DFT results

the gas-phase dissociative ionization e⁻ + SiHClI2 → SiHI2 + Cl⁺ + 2 e⁻ by B2GP-PLYP-D3(BJ)//ωB97X-D3(BJ) (remark: not checked against measurements) → thermochemical threshold Eth(0 K) 17.27 eV